DFT results

At the r²SCAN level, rhombohedral metallic silver in #166 shows an electronic density of states near the Fermi level (within about 0.2 eV) of 0.265 states/eV per atom and a mean carrier speed at the Fermi energy of 14.01 10⁵ m/s. According to GGA-PBE, the (010) surface plane of orthorhombic Hf3WO8 in #65 (3.5 Å thick) has an electronic density of states near the Fermi level (within about 0.2 eV) of 0.221 states/eV per atom. According to r²SCAN, orthorhombic Sr2Pt2Cd in #71 has an electronic density of states near the Fermi level (within about 0.2 eV) of 0.422 states/eV per atom. According to WC, the (110) surface plane of orthorhombic MnCoPdNi in #25 (8.5 Å thick) has an electronic density of states near the Fermi level (within about 0.2 eV) of 0.980 states/eV per atom, a degree of spin polarisation around E_F of -46.96 % and a largest single-site spin moment (m_max) of 3.638 μB. According to GGA-PBEsol, the (100) surface plane of tetragonal PrNi2B2C in #139 (7.2 Å thick) has an electronic density of states near the Fermi level (within about 0.2 eV) of 1.506 states/eV per atom, a degree of spin polarisation around E_F of 72.76 % and a largest single-site spin moment (m_max) of 2.079 μB. According to GGA-PBEsol, monoclinic ordered Hf0.5Zr0.25Ti0.25N in #12 has an electronic density of states near the Fermi level (within about 0.2 eV) of 0.356 states/eV per atom, a Hill shear modulus of 167.0 GPa, a VRH Young's modulus of 416.2 GPa, a Poisson's ratio (Voigt–Reuss–Hill average) of 0.246, a polycrystalline longitudinal sound velocity of 6.913 km s⁻¹ and a shear sound speed (polycrystalline) of 4.013 km s⁻¹. At the revPBE level, the (100) surface plane of orthorhombic ordered NbAs0.5P0.5 in #44 (6.8 Å thick) shows an electronic density of states near the Fermi level (within about 0.2 eV) of 0.663 states/eV per atom. At the revPBE level, the (001) surface of InBi in P4/nmm (19.6 Å film) (remark: doubtful) shows an electronic density of states near the Fermi level (within about 0.2 eV) of 0.309 states/eV per atom. According to GGA-PBEsol, collapsed tetragonal calcium iron arsenide has an electronic density of states near the Fermi level (within about 0.2 eV) of 0.484 states/eV per atom. According to LDA, orthorhombic CoPtSi2 in #26 has an electronic density of states near the Fermi level (within about 0.2 eV) of 0.241 states/eV per atom. At the GGA-PBEsol level, the (001) surface plane of monoclinic MoCrSi2 in #4 (4.7 Å thick) (remark: doubtful) shows an electronic density of states near the Fermi level (within about 0.2 eV) of 0.821 states/eV per atom and a largest single-site spin moment (m_max) of 0.267 μB. At the GGA-PBE level, rutile VO2 in P42/mnm shows an electronic density of states near the Fermi level (within about 0.2 eV) of 0.784 states/eV per atom. According to GGA-PBE, the (101) surface of SrNi2As2 in I4/mmm (11.6 Å film) has an electronic density of states near the Fermi level (within about 0.2 eV) of 0.665 states/eV per atom. At the GGA-PBEsol level, the (010) surface plane of monoclinic Ti3CrN4 in #12 (5.9 Å thick) shows an electronic density of states near the Fermi level (within about 0.2 eV) of 0.473 states/eV per atom, a degree of spin polarisation around E_F of -7.67 % and a largest single-site spin moment (m_max) of 1.857 μB. According to GGA-PBE, orthorhombic ordered W0.5Mo1.5N in #44 has an electronic density of states near the Fermi level (within about 0.2 eV) of 0.543 states/eV per atom. At the GGA-PBEsol level, a 2D sheet of triclinic NbMoWS6 in #1 (2 layers thick) shows an electronic density of states near the Fermi level (within about 0.2 eV) of 0.405 states/eV per atom. At the GGA-PBE level, the (11-20) surface plane of delafossite PdCoO2 (5.7 Å thick) shows an electronic density of states near the Fermi level (within about 0.2 eV) of 0.693 states/eV per atom. According to GGA-PBE, the (100) surface plane of tetragonal RbMoRuAs2 in #119 (5.8 Å thick) has an electronic density of states near the Fermi level (within about 0.2 eV) of 1.098 states/eV per atom. According to LDA, a 2D sheet of trigonal HfSeTe in #156 (2 layers thick) has an electronic density of states near the Fermi level (within about 0.2 eV) of 0.230 states/eV per atom. According to LDA, a (0001) film of NbSi2 (about 13 Å thick) has an electronic density of states near the Fermi level (within about 0.2 eV) of 0.694 states/eV per atom. At the GGA-PBE level, the (100) surface plane of tetragonal FeNi2 in #139 (3.8 Å thick) (remark: doubtful) shows an electronic density of states near the Fermi level (within about 0.2 eV) of 1.165 states/eV per atom. According to GGA-PBE, the (110) surface plane of B2 ruthenium monoaluminide (6.4 Å thick) has an electronic density of states near the Fermi level (within about 0.2 eV) of 0.983 states/eV per atom. At the GGA-PBEsol level, the (010) surface plane of orthorhombic TaWO4 in #65 (14.1 Å thick) (remark: doubtful) shows an electronic density of states near the Fermi level (within about 0.2 eV) of 0.423 states/eV per atom. At the LDA level, a (010) film of RhSi (about 9 Å thick, with Ir for the outermost Rh) shows an electronic density of states near the Fermi level (within about 0.2 eV) of 0.292 states/eV per atom.